First-principles data

Formula; Symmetry; Case; Method; Result
tetragonal As₂CaCo₂; I4/mmm, No. 139; -; PBEsol; magnetic moment 0.24 μB per atom
BaIr; Pnma; -; MACE-MPA-0 (machine-learned potential); formation energy -0.18 eV per atom
tetragonal AgFePt₂; P4/mmm, No. 123; -; PBEsol; lowest optical phonon at the zone centre (negative if imaginary) 79.50 cm⁻¹
orthorhombic ordered In₀.₆Al₀.₄P₀.₆Sb₀.₄; Imm2, No. 44; -; r²SCAN; longest distance from Al to its first shell of neighbours 2.638 Å
tetragonal ordered Sn₀.₅Ge₀.₅S₂; P4̄2c, No. 112; constrained to the SnGeSe₄ lattice; PBEsol; "mean distance to the nearest neighbour 2.291 Å; mean distance from the S site to its 2 nearest neighbours 2.357 Å"
monoclinic CrFeRu₂Ta₂; C2/m, No. 12; +4.5% axial strain in the [100] direction; MACE-MPA-0 (machine-learned potential); volume 14.8 Å³ per atom
monoclinic C₅H₅NO₃S; P2₁/c, No. 14; at a pressure of 6 GPa; HSE06+D3; "longest distance from O to its first shell of neighbours 1.450 Å; change in volume -16.44 %"
Sc2Ru4GaZn; P4/mmm; -; PET-MAD-S 1.6 (machine-learned potential); formation energy -0.37 eV per atom